First-principles data

Compound, Symmetry, System, Functional, Ground-state Bader charge of As [e], Defect-induced change in the Bader charge on arsenic [e]
zinc-blende gallium(III) arsenide, -, "pair made of an As-on-Ga antisite defect and a Ga-on-As antisite defect (AsGa–GaAs), charge 0, atom: As with 1 Ga at 2.49 Å and 3 As at 2.49 Å, part of the defect", r²SCAN, -0.02, 0.65
zinc-blende AlAs, F-43m, "C on As's site next to interstitial H, charge 0, atom: As with 4 Al at 2.40 to 2.48 Å, 3.5 Å from the defect", r²SCAN, -1.99, 0.00